{"formula": "BaPoF6", "sg": "R-3", "xc": "HSE", "computed minimum vertical gap between the valence and conduction bands [eV]": 5.97}
{"formula": "Ba₃GeSeS₄", "sg": "R3m, rhombohedral", "xc": "HSE", "computed minimum vertical gap between the valence and conduction bands [eV]": 3.22}